DFT results

1. ZrGeSi$_2$O$_8$ [C2/m], ε$_{biax}$ = +0.8% in the (001) plane: r2SCAN meta-GGA longest distance from Ge to its first shell of neighbours 1.943 Å, strain normal to the (001) plane -0.794 %
2. Pd2GeBi [Cm], +1% uniaxial strain along [100]: DFT (PBE) longest distance from Ge to its first shell of neighbours 2.943 Å, mean transverse strain -0.377 %
3. TiTaGe$_2$ [Pmm2]: DFT (PBEsol) longest distance from Ge to its first shell of neighbours 3.033 Å
4. Pt$_4$Co$_2$Ge$_3$ [Amm2], ε$_{biax}$ = +1% in the (001) plane: DFT (PBE) longest distance from Ge to its first shell of neighbours 2.827 Å, strain normal to the (001) plane -1.405 %
5. Te$_2$GeO$_6$ [P2$_1$/c], uniaxially strained by +1% along [001]: DFT (PBEsol) longest distance from Ge to its first shell of neighbours 1.905 Å, mean transverse strain -0.330 %
6. Ge$_3$Si$_{11}$ [Imm2], under 3 GPa: DFT (PBEsol) longest distance from Ge to its first shell of neighbours 2.366 Å, change in volume -3.112 %
7. Cu$_3$GeO$_4$ [Cm], under 6 GPa: rev-vdW-DF2 longest distance from Ge to its first shell of neighbours 2.072 Å, change in volume -9.903 %
8. sodium germanate (Na$_2$GeO$_3$) [Cmc2$_1$], under 15 GPa: r2SCAN meta-GGA longest distance from Ge to its first shell of neighbours 1.814 Å, change in volume -15.93 %
9. ordered Ge$_{1.5}$Si$_{1.5}$N$_4$ [Pm], under 6 GPa: DFT (PBEsol) longest distance from Ge to its first shell of neighbours 1.842 Å, change in volume -2.667 %
10. CuGe$_3$Te$_4$ [Cmmm]: DFT (PBE) longest distance from Ge to its first shell of neighbours 3.009 Å
11. ordered MgGe$_{0.5}$Si$_{0.5}$N$_2$ [Pc], uniaxially strained by -0.75% along [001]: DFT (PBE) longest distance from Ge to its first shell of neighbours 1.883 Å, mean transverse strain 0.197 %
12. Mg$_{10}$GeBi [C2], under 3 GPa: DFT (PBE) longest distance from Ge to its first shell of neighbours 3.159 Å, change in volume -6.426 %
13. ordered Sn$_{0.5}$Ge$_{0.5}$ [Imm2]: r2SCAN meta-GGA longest distance from Ge to its first shell of neighbours 2.656 Å
14. PdNiGeSi [Pmn2$_1$], ε$_{biax}$ = +0.8% in the (001) plane: DFT (PBEsol) longest distance from Ge to its first shell of neighbours 2.819 Å, strain normal to the (001) plane -0.825 %
15. TiTaSiGe [Pmmm], uniaxially strained by -1% along [100]: DFT (PBE) longest distance from Ge to its first shell of neighbours 3.042 Å, mean transverse strain 0.379 %
16. HfTiGe2 [Pmma], +3.6% biaxial strain in the (001) plane: DFT (PBEsol) longest distance from Ge to its first shell of neighbours 2.971 Å, strain normal to the (001) plane -5.623 %
17. ordered NiSi$_{0.25}$Ge$_{0.75}$ [Pm], uniaxially strained by -2% along [010]: r2SCAN meta-GGA longest distance from Ge to its first shell of neighbours 2.783 Å, mean transverse strain 0.773 %
18. ordered WGe$_{0.25}$Si$_{1.75}$ [Pm], ε$_{biax}$ = -1.6% in the (001) plane: DFT (PBE) longest distance from Ge to its first shell of neighbours 2.696 Å, strain normal to the (001) plane 0.634 %
19. PtNi3GeSi3 [Pm], -3% uniaxial strain along [100]: DFT (PBEsol) longest distance from Ge to its first shell of neighbours 2.574 Å, mean transverse strain 1.120 %
20. TiCr2Ge6 [C222], -3% biaxial strain in the (001) plane: DFT (PBE) longest distance from Ge to its first shell of neighbours 2.707 Å, strain normal to the (001) plane 1.365 %
21. ordered Sn$_{0.6}$Ge$_{0.4}$ [P4/mbm], uniaxially strained by +0.5% along [110]: r2SCAN meta-GGA (remark: doubtful) longest distance from Ge to its first shell of neighbours 3.292 Å
22. ordered GeS$_{0.125}$Se$_{0.875}$ [Pm], ε$_{biax}$ = -1.5% in the (001) plane: rev-vdW-DF2 longest distance from Ge to its first shell of neighbours 2.610 Å, strain normal to the (001) plane 0.489 %
23. HfSnGe$_4$Si$_2$O$_{16}$ [Cm], ε$_{biax}$ = -2% in the (100) plane: r2SCAN meta-GGA longest distance from Ge to its first shell of neighbours 1.926 Å, strain normal to the (100) plane 1.549 %
24. ordered Ta$_5$Ge$_{1.5}$Si$_{1.5}$ [Fmm2], uniaxially strained by +0.8% along [100]: DFT (PBE) longest distance from Ge to its first shell of neighbours 2.719 Å, mean transverse strain -0.230 %